Within r2SCAN+rVV10, orthorhombic AgPdY in No. 63 is found to have a net transport spin polarization along the majority-spin direction of 0.00 %, an rms Fermi velocity of 5.55 10⁵ m/s, a minimum plasma frequency over all directions of 3.62 eV, a resistivity–mean free path product of 16.7 10⁻¹⁶ Ω m², a (ρλ)_min (best transport axis) of 15.0 10⁻¹⁶ Ω m² and a highest ρλ among the transport axes of 19.9 10⁻¹⁶ Ω m².